Cu₄Ti₃Ca₃ [Pmma] by DFT (r2SCAN) => net magnetic moment 0.00 μB per atom
YSr₂F₇ [P1] by DFT (r2SCAN) => net magnetic moment 0.00 μB per atom
Mn₃Cs₂S₄ [Ibam] by DFT (r2SCAN) => net magnetic moment 0.00 μB per atom
InGe [P1̄] by DFT (r2SCAN) => net magnetic moment 0.00 μB per atom